Computed values

Ba7 O32 W8 Zn1 (space group No. 1), no spin | B3LYP | formation energy per atom -2.79 eV/atom
Ba1 Te4 Tm2 (space group No. 62) | r2SCAN+rVV10 | formation energy per atom -1.80 eV/atom
ordered In0.5Al0.5Bi (space group No. 122) | DFT-r2SCAN | formation energy per atom -0.04 eV/atom
Ba1 O1 Te1 Zn1 (space group No. 63) | r2SCAN+rVV10 | formation energy per atom -1.82 eV/atom
trirutile-type Bi2MgO6 | r2SCAN+U | formation energy per atom -1.49 eV/atom
Nb1 Re2 Ti1 (space group No. 225) | DFT-r2SCAN | formation energy per atom -0.44 eV/atom
Ba3Mn2O8 (space group R-3m) | DFT-HSE06 | formation energy per atom -2.21 eV/atom
Te2 Ti3 (space group No. 139) | r2SCAN+rVV10 | formation energy per atom -0.64 eV/atom